DFT results

* W2MoSi6 (C222), +4.5% shear strain between [100] and [001]: DFT (PBE) average nearest-neighbor distance 2.544 Å, shortest Si–X distance (X in the first shell) 2.538 Å, longest Si–neighbour distance in the first coordination sphere 2.722 Å
* rhombohedral InBAsSb (R3m, No. 160): PET-MAD-S 1.6 (machine-learned potential) atomic volume 23.0 Å^3/atom
* monoclinic NaLiI2O6 (Pc, No. 7): DFT (r2SCAN) (remark: doubtful: it includes the strain energy of another functional's geometry) E_form -0.83 eV atom⁻¹
* orthorhombic Na3LiZn2S4 (sodium lithium zinc sulfide) (Imm2, No. 44), +2.4% uniaxial strain along [100]: HSE06@PBE computed band gap 2.55 eV